Computed values

## Li3Cd4SbTe8 (space group P-4, no. 81)
r2SCAN+rVV10 results
formation energy: -0.53 eV per atom

## Hf6C5As2(0001) slab (space group R-3m, no. 166)
r2SCAN+rVV10 results
surface energy: 0.20 J/m²

## Ba2CdN2 (space group I4/mmm, no. 139), point defect V_N^×, N-rich conditions
r²SCAN results
formation energy: 0.28 eV

## NaLiAl2O4 (space group P2/m)
r²SCAN results
volume: 8.8 Å³ per atom